Relaxed structures from a DFT study of CH3 adsorbed on Si-terminated CoSi2(111) precovered with 5.4 CH3 per nm²

They can include metastable forms and reference structures, such as a clean host or a free molecule. Learned potentials proposed many of the starting structures, and made any amorphous part.

A slab (C7Co36H21Si72), relaxed in rev-vdW-DF2 with the first 54 atoms held:
136
Lattice="11.3475 0 0 -5.6737 9.8272 0 0 0 25" pbc="T T F"
Si 0 2.184 6
Si 3.783 2.184 6
Si 7.565 2.184 6
Si -1.891 5.46 6
Si 1.891 5.46 6
Si 5.674 5.46 6
Si -3.782 8.735 6
Si 0 8.735 6
Si 3.783 8.735 6
Co 1.891 1.092 6.772
Co 5.674 1.092 6.772
Co 9.456 1.092 6.772
Co 0 4.368 6.772
Co 3.783 4.368 6.772
Co 7.565 4.368 6.772
Co -1.891 7.643 6.772
Co 1.891 7.643 6.772
Co 5.674 7.643 6.772
Si 0 0 7.544
Si 3.783 0 7.544
Si 7.565 0 7.544
Si -1.891 3.276 7.544
Si 1.891 3.276 7.544
Si 5.674 3.276 7.544
Si -3.783 6.552 7.544
Si 0 6.552 7.544
Si 3.783 6.552 7.544
Si 1.891 1.092 9.088
Si 5.674 1.092 9.088
Si 9.456 1.092 9.088
Si 0 4.368 9.088
Si 3.783 4.368 9.088
Si 7.565 4.368 9.088
Si -1.891 7.643 9.088
Si 1.891 7.643 9.088
Si 5.674 7.643 9.088
Co 0 0 9.861
Co 3.783 0 9.861
Co 7.565 0 9.861
Co -1.891 3.276 9.861
Co 1.891 3.276 9.861
Co 5.674 3.276 9.861
Co -3.783 6.552 9.861
Co 0 6.552 9.861
Co 3.783 6.552 9.861
Si 0 2.184 10.633
Si 3.783 2.184 10.633
Si 7.565 2.184 10.633
Si -1.891 5.46 10.633
Si 1.891 5.46 10.633
Si 5.674 5.46 10.633
Si -3.782 8.735 10.633
Si 0 8.735 10.633
Si 3.783 8.735 10.633
Si -1.872 3.265 12.149
Si 1.909 3.265 12.137
Si 5.697 3.263 12.138
Si -3.76 6.537 12.138
Si 0.027 6.537 12.138
Si 3.797 6.543 12.136
Si -5.656 9.817 12.137
Si -1.867 9.813 12.144
Si 1.918 9.811 12.138
Co 0.023 2.171 13.015
Co 3.808 2.168 13.013
Co 7.585 2.166 13.024
Co 1.914 5.442 13.028
Co 5.701 5.443 12.999
Co -1.867 5.451 13.026
Co -3.756 8.721 13.012
Co 0.033 8.717 13.02
Co 3.81 8.723 13.028
Si 1.893 1.091 13.532
Si 5.678 1.083 13.54
Si 3.795 4.371 13.524
Si 7.564 4.367 13.545
Si -1.881 7.645 13.54
Si 1.906 7.636 13.544
Si 5.678 7.629 13.524
Si 9.463 1.086 13.552
Si 0.008 4.365 13.552
Si -0.675 2.574 15.271
Si 3.079 2.625 15.254
Si 6.838 2.57 15.268
Si -2.593 5.896 15.268
Si 1.183 5.872 15.312
Si 4.979 5.856 15.298
Si -4.514 9.121 15.255
Si -0.686 9.133 15.264
Si 3.079 9.141 15.313
Co 1.195 1.493 15.64
Co 4.931 1.505 15.645
Co 3.056 4.794 15.6
Co 6.861 4.771 15.649
Co -2.617 8.081 15.645
Co 1.171 8.064 15.617
Co 4.946 8.051 15.601
Co 8.735 1.518 15.657
Co -0.733 4.781 15.655
Si 3.066 0.414 16.459
Si 8.745 3.686 16.458
Si 6.835 0.414 16.637
Si 10.626 0.405 16.634
Si 1.172 3.697 16.632
Si 4.935 3.7 16.63
Si -0.718 6.98 16.638
Si 3.054 6.971 16.64
Si 6.833 6.973 16.627
C 10.685 0.396 18.533
C 6.862 0.479 18.531
C 1.15 3.619 18.525
C 4.979 3.671 18.529
C 6.95 6.919 18.518
C -0.7 6.962 18.538
C 3.09 6.957 18.542
H -3.47 6.407 18.809
H 7.789 0.042 18.926
H 0.378 0.31 18.879
H 10.259 1.33 18.929
H 6.817 1.526 18.861
H 4.401 2.816 18.911
H 0.259 3.067 18.858
H 2.044 3.102 18.905
H 6.016 3.584 18.885
H 4.55 4.597 18.938
H 2.612 6.049 18.936
H -1.286 6.114 18.922
H 0.329 6.871 18.913
H 4.126 6.988 18.908
H 2.558 7.83 18.943
H -4.381 7.937 18.936
H -1.132 7.897 18.925
H 4.435 9.379 18.937
H 1.107 4.626 18.962
H 6.109 6.363 18.954
H 0.328 9.765 18.953

A slab (C7Co36H21Si72), relaxed in rev-vdW-DF2 with the first 54 atoms held:
136
Lattice="11.3475 0 0 -5.6737 9.8272 0 0 0 25" pbc="T T F"
Si 0 2.184 6
Si 3.783 2.184 6
Si 7.565 2.184 6
Si -1.891 5.46 6
Si 1.891 5.46 6
Si 5.674 5.46 6
Si -3.782 8.735 6
Si 0 8.735 6
Si 3.783 8.735 6
Co 1.891 1.092 6.772
Co 5.674 1.092 6.772
Co 9.456 1.092 6.772
Co 0 4.368 6.772
Co 3.783 4.368 6.772
Co 7.565 4.368 6.772
Co -1.891 7.643 6.772
Co 1.891 7.643 6.772
Co 5.674 7.643 6.772
Si 0 0 7.544
Si 3.783 0 7.544
Si 7.565 0 7.544
Si -1.891 3.276 7.544
Si 1.891 3.276 7.544
Si 5.674 3.276 7.544
Si -3.783 6.552 7.544
Si 0 6.552 7.544
Si 3.783 6.552 7.544
Si 1.891 1.092 9.088
Si 5.674 1.092 9.088
Si 9.456 1.092 9.088
Si 0 4.368 9.088
Si 3.783 4.368 9.088
Si 7.565 4.368 9.088
Si -1.891 7.643 9.088
Si 1.891 7.643 9.088
Si 5.674 7.643 9.088
Co 0 0 9.861
Co 3.783 0 9.861
Co 7.565 0 9.861
Co -1.891 3.276 9.861
Co 1.891 3.276 9.861
Co 5.674 3.276 9.861
Co -3.783 6.552 9.861
Co 0 6.552 9.861
Co 3.783 6.552 9.861
Si 0 2.184 10.633
Si 3.783 2.184 10.633
Si 7.565 2.184 10.633
Si -1.891 5.46 10.633
Si 1.891 5.46 10.633
Si 5.674 5.46 10.633
Si -3.782 8.735 10.633
Si 0 8.735 10.633
Si 3.783 8.735 10.633
Si -1.871 3.264 12.134
Si 1.916 3.26 12.134
Si 5.701 3.259 12.137
Si -3.757 6.537 12.147
Si 0.017 6.542 12.137
Si 3.804 6.54 12.146
Si -5.65 9.814 12.138
Si -1.87 9.815 12.14
Si 1.903 9.82 12.139
Co 0.033 2.165 13.009
Co 3.815 2.17 13.021
Co 7.593 2.174 13.03
Co -1.864 5.443 13.028
Co 1.916 5.443 13.015
Co 5.699 5.444 13.018
Co -3.762 8.718 13.024
Co 0.017 8.72 13.02
Co 3.803 8.723 13.003
Si 1.906 1.092 13.533
Si 5.684 1.086 13.547
Si 9.469 1.093 13.524
Si 0.007 4.352 13.521
Si 3.785 4.353 13.537
Si 1.89 7.645 13.534
Si 7.573 4.36 13.552
Si -1.883 7.644 13.554
Si 5.672 7.646 13.551
Si 4.962 5.834 15.227
Si -0.708 2.592 15.292
Si 3.074 2.59 15.305
Si 6.857 2.592 15.314
Si -2.581 5.861 15.268
Si 1.155 5.852 15.253
Si -0.694 9.143 15.317
Si -4.486 9.174 15.271
Si 3.093 9.17 15.262
Co 1.161 1.52 15.605
Co 4.949 1.516 15.619
Co 8.734 1.519 15.6
Co -0.73 4.779 15.597
Co 3.043 4.796 15.638
Co 1.192 8.05 15.64
Co 6.844 4.796 15.66
Co 4.956 8.041 15.684
Co -2.625 8.061 15.659
Si 3.062 6.956 16.456
Si 6.861 6.958 16.467
Si 3.053 0.434 16.636
Si 6.842 0.432 16.634
Si 10.62 0.435 16.629
Si 1.147 3.695 16.632
Si 4.94 3.693 16.636
Si 8.736 3.695 16.642
Si -0.724 6.96 16.631
C 10.65 0.298 18.522
C 3.08 0.377 18.534
C 6.896 0.381 18.534
C 1.188 3.7 18.533
C 8.733 3.702 18.539
C 4.937 3.772 18.532
C -0.664 6.959 18.528
H 5.696 9.348 18.82
H 2.072 0.177 18.922
H 5.879 0.338 18.948
H 7.396 1.275 18.932
H 1.764 2.844 18.91
H 9.403 2.928 18.941
H 7.719 3.511 18.915
H 0.168 3.633 18.938
H 3.931 3.562 18.92
H 1.653 4.626 18.903
H -2.292 4.682 18.917
H 5.23 4.783 18.856
H 0.031 6.187 18.888
H -1.663 6.762 18.943
H -0.315 7.931 18.903
H 1.774 9.318 18.873
H -1.934 9.396 18.878
H 3.986 9.824 18.891
H -0.411 1.248 18.997
H 3.442 1.326 18.955
H 5.634 3.041 18.965

A slab (C7Co36H21Si72), relaxed in rev-vdW-DF2 with the first 54 atoms held:
136
Lattice="11.3475 0 0 -5.6737 9.8272 0 0 0 25" pbc="T T F"
Si 0 2.184 6
Si 3.783 2.184 6
Si 7.565 2.184 6
Si -1.891 5.46 6
Si 1.891 5.46 6
Si 5.674 5.46 6
Si -3.782 8.735 6
Si 0 8.735 6
Si 3.783 8.735 6
Co 1.891 1.092 6.772
Co 5.674 1.092 6.772
Co 9.456 1.092 6.772
Co 0 4.368 6.772
Co 3.783 4.368 6.772
Co 7.565 4.368 6.772
Co -1.891 7.643 6.772
Co 1.891 7.643 6.772
Co 5.674 7.643 6.772
Si 0 0 7.544
Si 3.783 0 7.544
Si 7.565 0 7.544
Si -1.891 3.276 7.544
Si 1.891 3.276 7.544
Si 5.674 3.276 7.544
Si -3.783 6.552 7.544
Si 0 6.552 7.544
Si 3.783 6.552 7.544
Si 1.891 1.092 9.088
Si 5.674 1.092 9.088
Si 9.456 1.092 9.088
Si 0 4.368 9.088
Si 3.783 4.368 9.088
Si 7.565 4.368 9.088
Si -1.891 7.643 9.088
Si 1.891 7.643 9.088
Si 5.674 7.643 9.088
Co 0 0 9.861
Co 3.783 0 9.861
Co 7.565 0 9.861
Co -1.891 3.276 9.861
Co 1.891 3.276 9.861
Co 5.674 3.276 9.861
Co -3.783 6.552 9.861
Co 0 6.552 9.861
Co 3.783 6.552 9.861
Si 0 2.184 10.633
Si 3.783 2.184 10.633
Si 7.565 2.184 10.633
Si -1.891 5.46 10.633
Si 1.891 5.46 10.633
Si 5.674 5.46 10.633
Si -3.782 8.735 10.633
Si 0 8.735 10.633
Si 3.783 8.735 10.633
Si -1.87 3.263 12.147
Si 1.919 3.261 12.137
Si 5.687 3.268 12.139
Si -3.765 6.54 12.137
Si 0.026 6.537 12.135
Si 3.804 6.539 12.14
Si -5.648 9.813 12.147
Si -1.871 9.816 12.134
Si 1.915 9.813 12.138
Co 0.027 2.17 13.018
Co 3.806 2.164 13.03
Co 7.586 2.171 13.003
Co -1.864 5.445 13.015
Co 1.919 5.439 13.022
Co 5.696 5.451 13.019
Co -3.753 8.719 13.027
Co 0.033 8.716 13.009
Co 3.809 8.726 13.024
Si 5.68 1.08 13.525
Si 0.014 4.373 13.539
Si 3.794 4.362 13.547
Si 7.563 4.367 13.536
Si -1.874 7.644 13.521
Si 1.899 7.631 13.534
Si 1.903 1.088 13.55
Si 9.454 1.092 13.553
Si 5.679 7.635 13.553
Si -0.677 2.611 15.229
Si 3.078 2.595 15.313
Si 6.847 2.561 15.262
Si -2.597 5.898 15.254
Si 1.187 5.871 15.307
Si 4.977 5.858 15.317
Si -4.471 9.131 15.267
Si -0.707 9.145 15.293
Si 3.052 9.123 15.272
Co 4.945 1.505 15.602
Co -0.738 4.791 15.642
Co 3.055 4.786 15.618
Co 6.865 4.767 15.643
Co -2.61 8.067 15.597
Co 1.155 8.062 15.605
Co 1.164 1.501 15.656
Co 8.757 1.511 15.688
Co 4.949 8.071 15.658
Si 10.647 0.407 16.468
Si 8.747 3.697 16.458
Si 3.064 0.413 16.641
Si 6.826 0.411 16.631
Si 1.17 3.699 16.636
Si 4.94 3.689 16.635
Si -0.733 6.985 16.633
Si 3.043 6.967 16.637
Si 6.85 6.976 16.633
C 3.067 0.385 18.542
C 6.956 0.451 18.525
C 1.129 3.603 18.532
C 5.008 3.688 18.532
C -0.717 6.909 18.529
C 6.864 6.946 18.531
C 3.082 6.98 18.539
H 2.035 0.299 18.915
H 3.512 1.304 18.948
H 7.262 1.455 18.854
H 1.819 2.827 18.889
H 5.705 2.916 18.888
H 0.112 3.333 18.856
H 5.359 4.659 18.905
H -0.027 6.126 18.87
H 3.632 6.109 18.922
H 7.5 6.128 18.901
H -1.719 6.662 18.906
H 5.846 6.795 18.914
H 2.06 6.947 18.942
H -4.107 7.9 18.927
H 3.574 7.894 18.904
H -2.028 9.355 18.914
H 2.047 9.564 18.862
H 5.998 0.196 19.002
H 4.014 3.488 18.959
H 1.413 4.559 18.994
H -0.398 7.867 18.966

A slab (C7Co36H21Si72), relaxed in rev-vdW-DF2 with the first 54 atoms held:
136
Lattice="11.3475 0 0 -5.6737 9.8272 0 0 0 25" pbc="T T F"
Si 0 2.184 6
Si 3.783 2.184 6
Si 7.565 2.184 6
Si -1.891 5.46 6
Si 1.891 5.46 6
Si 5.674 5.46 6
Si -3.782 8.735 6
Si 0 8.735 6
Si 3.783 8.735 6
Co 1.891 1.092 6.772
Co 5.674 1.092 6.772
Co 9.456 1.092 6.772
Co 0 4.368 6.772
Co 3.783 4.368 6.772
Co 7.565 4.368 6.772
Co -1.891 7.643 6.772
Co 1.891 7.643 6.772
Co 5.674 7.643 6.772
Si 0 0 7.544
Si 3.783 0 7.544
Si 7.565 0 7.544
Si -1.891 3.276 7.544
Si 1.891 3.276 7.544
Si 5.674 3.276 7.544
Si -3.783 6.552 7.544
Si 0 6.552 7.544
Si 3.783 6.552 7.544
Si 1.891 1.092 9.088
Si 5.674 1.092 9.088
Si 9.456 1.092 9.088
Si 0 4.368 9.088
Si 3.783 4.368 9.088
Si 7.565 4.368 9.088
Si -1.891 7.643 9.088
Si 1.891 7.643 9.088
Si 5.674 7.643 9.088
Co 0 0 9.861
Co 3.783 0 9.861
Co 7.565 0 9.861
Co -1.891 3.276 9.861
Co 1.891 3.276 9.861
Co 5.674 3.276 9.861
Co -3.783 6.552 9.861
Co 0 6.552 9.861
Co 3.783 6.552 9.861
Si 0 2.184 10.633
Si 3.783 2.184 10.633
Si 7.565 2.184 10.633
Si -1.891 5.46 10.633
Si 1.891 5.46 10.633
Si 5.674 5.46 10.633
Si -3.782 8.735 10.633
Si 0 8.735 10.633
Si 3.783 8.735 10.633
Si -1.874 3.267 12.141
Si 1.908 3.265 12.134
Si 5.708 3.256 12.14
Si -3.751 6.532 12.149
Si 0.022 6.539 12.138
Si 3.8 6.542 12.134
Si -5.662 9.821 12.135
Si -1.859 9.809 12.149
Si 1.908 9.817 12.141
Co 0.025 2.171 13.008
Co 3.816 2.165 13.003
Co 7.589 2.17 13.044
Co 1.922 5.442 13.016
Co 5.707 5.44 13.004
Co -1.862 5.45 13.04
Co -3.76 8.722 12.995
Co 0.023 8.715 13.04
Co 3.806 8.72 13.009
Si 1.897 1.097 13.519
Si 9.466 1.086 13.539
Si 0.012 4.36 13.536
Si 3.794 4.361 13.509
Si 1.904 7.636 13.535
Si 5.672 7.636 13.52
Si 5.685 1.087 13.565
Si 7.575 4.36 13.566
Si -1.89 7.643 13.574
Si 3.089 2.619 15.244
Si 4.951 5.842 15.245
Si -4.5 9.15 15.209
Si -0.692 2.584 15.304
Si 6.867 2.587 15.332
Si -2.572 5.856 15.29
Si 1.186 5.867 15.301
Si -0.682 9.129 15.29
Si 3.091 9.133 15.305
Co 1.195 1.502 15.626
Co 8.744 1.502 15.617
Co -0.711 4.779 15.615
Co 3.054 4.789 15.585
Co 4.971 8.041 15.629
Co 1.18 8.053 15.614
Co 4.94 1.504 15.666
Co 6.844 4.798 15.67
Co -2.624 8.069 15.717
Si 3.067 0.425 16.465
Si 6.841 6.958 16.465
Si 6.855 0.408 16.644
Si 10.627 0.418 16.623
Si 1.172 3.703 16.631
Si 4.936 3.701 16.63
Si 8.748 3.687 16.646
Si 3.055 6.962 16.63
Si -0.707 6.961 16.652
C 6.854 0.38 18.546
C 10.768 0.367 18.515
C 1.226 3.643 18.531
C 4.973 3.654 18.527
C 8.75 3.676 18.544
C -0.754 6.981 18.549
C 3.151 6.953 18.525
H 5.842 9.438 18.803
H 5.818 0.338 18.915
H -0.253 1.34 18.905
H 1.808 2.77 18.864
H 5.636 2.849 18.871
H 9.396 2.876 18.933
H 3.967 3.456 18.923
H 7.731 3.513 18.92
H 0.21 3.561 18.944
H -2.241 4.64 18.933
H 1.693 4.551 18.937
H 5.34 4.608 18.936
H 3.906 6.228 18.861
H -1.773 6.742 18.888
H 3.445 7.942 18.899
H -0.498 7.983 18.923
H 1.718 9.325 18.92
H 9.806 0.11 18.982
H 7.335 1.28 18.954
H -0.056 6.25 18.982
H 2.182 6.685 18.971

A slab (C6Co36H18Si72), relaxed in rev-vdW-DF2 with the first 54 atoms held:
132
Lattice="11.3475 0 0 -5.6737 9.8272 0 0 0 25" pbc="T T F"
Si 0 2.184 6
Si 3.783 2.184 6
Si 7.565 2.184 6
Si -1.891 5.46 6
Si 1.891 5.46 6
Si 5.674 5.46 6
Si -3.782 8.735 6
Si 0 8.735 6
Si 3.783 8.735 6
Co 1.891 1.092 6.772
Co 5.674 1.092 6.772
Co 9.456 1.092 6.772
Co 0 4.368 6.772
Co 3.783 4.368 6.772
Co 7.565 4.368 6.772
Co -1.891 7.643 6.772
Co 1.891 7.643 6.772
Co 5.674 7.643 6.772
Si 0 0 7.544
Si 3.783 0 7.544
Si 7.565 0 7.544
Si -1.891 3.276 7.544
Si 1.891 3.276 7.544
Si 5.674 3.276 7.544
Si -3.783 6.552 7.544
Si 0 6.552 7.544
Si 3.783 6.552 7.544
Si 1.891 1.092 9.088
Si 5.674 1.092 9.088
Si 9.456 1.092 9.088
Si 0 4.368 9.088
Si 3.783 4.368 9.088
Si 7.565 4.368 9.088
Si -1.891 7.643 9.088
Si 1.891 7.643 9.088
Si 5.674 7.643 9.088
Co 0 0 9.861
Co 3.783 0 9.861
Co 7.565 0 9.861
Co -1.891 3.276 9.861
Co 1.891 3.276 9.861
Co 5.674 3.276 9.861
Co -3.783 6.552 9.861
Co 0 6.552 9.861
Co 3.783 6.552 9.861
Si 0 2.184 10.633
Si 3.783 2.184 10.633
Si 7.565 2.184 10.633
Si -1.891 5.46 10.633
Si 1.891 5.46 10.633
Si 5.674 5.46 10.633
Si -3.782 8.735 10.633
Si 0 8.735 10.633
Si 3.783 8.735 10.633
Si -1.866 3.261 12.15
Si 1.907 3.266 12.137
Si 5.696 3.265 12.134
Si -3.767 6.541 12.135
Si 0.032 6.535 12.149
Si 3.797 6.543 12.137
Si -5.662 9.821 12.139
Si -1.872 9.815 12.142
Si 1.926 9.807 12.139
Co 0.025 2.176 13.029
Co 3.813 2.167 13.012
Co 7.595 2.162 13.013
Co 1.916 5.44 13.04
Co 5.704 5.44 13
Co -1.868 5.452 13.003
Co -3.758 8.723 12.998
Co 0.035 8.716 13.006
Co 3.808 8.719 13.045
Si 1.895 1.088 13.53
Si 5.688 1.087 13.522
Si 3.801 4.367 13.52
Si 7.568 4.359 13.528
Si -1.886 7.648 13.537
Si 5.683 7.629 13.523
Si 9.468 1.084 13.566
Si 0.001 4.365 13.575
Si 1.906 7.638 13.566
Si -2.587 5.865 15.222
Si -0.653 9.148 15.219
Si -0.653 2.561 15.292
Si 3.097 2.612 15.252
Si 6.862 2.558 15.254
Si 1.221 5.843 15.287
Si 5.002 5.844 15.295
Si -4.477 9.099 15.259
Si 3.101 9.127 15.332
Co 1.221 1.475 15.645
Co 4.952 1.499 15.632
Co 3.086 4.777 15.604
Co 6.881 4.757 15.64
Co 4.974 8.036 15.608
Co 8.755 1.507 15.676
Co -0.712 4.777 15.725
Co 1.183 8.04 15.681
Co -2.566 8.056 15.683
Si 3.1 0.405 16.455
Si 8.755 3.669 16.466
Si -0.679 6.956 16.479
Si 6.857 0.41 16.633
Si 10.657 0.385 16.636
Si 1.21 3.676 16.64
Si 4.963 3.685 16.623
Si 3.096 6.944 16.645
Si 6.862 6.95 16.622
C 6.835 0.424 18.528
C 10.723 0.374 18.535
C 1.175 3.625 18.534
C 5.012 3.659 18.523
C 3.107 6.944 18.544
C 7.051 6.906 18.508
H -3.337 6.422 18.75
H 7.785 0.053 18.935
H 0.418 0.287 18.876
H 10.299 1.308 18.933
H 6.691 1.452 18.89
H 4.433 2.806 18.908
H 0.316 3.027 18.867
H 2.095 3.175 18.937
H 6.051 3.569 18.874
H 1.06 4.641 18.938
H 4.588 4.587 18.931
H 2.494 6.119 18.931
H 4.129 6.837 18.933
H -4.284 7.927 18.917
H 2.688 7.885 18.924
H 4.476 9.357 18.94
H 0.338 9.622 18.899
H 6.245 6.333 18.987
